DFT results

compound, system, functional, remark, change in zero-point vibrational energy (ZPVE) upon sublimation [kJ/mol]
sublimation 1/2 Ga2(C5H10N)2(Me)4(s) → GaC7H16N(g) (C5H10N has SMILES [NH-]C1CCCC1), "molecular crystal, space group P21, hypothetical packing copied from the Al analogue", rev-vdW-DF2, this method missed its lab check on differences between like compounds, -6.5